Calculated properties

Crystal & Case & Functional & Remark & Integrated IR absorption intensity per cell, summed over both in-plane polarisations [km/mol] \\
\hline
OH-terminated α-cristobalite SiO$_{2}$(101) with 4.9 single Si-OH groups per nm² & band of the symmetric Al-C stretch of CH3 bonded to Al (the lower in wavenumber of 2 such; one mode per cell) at the reacting site after the step O-SiMe3* + Al2Me6 → O-Al2Me5* + SiMe4 (earlier: SiMe3(NMe2) binds at O-H and loses NMe2 as HNMe2), 1.6 nm² cell & DFT-PBEsol & not checked against measurements; the product may have lower forms; less sure, as it couples to atoms that were held; rough, from few k-points & 22 \\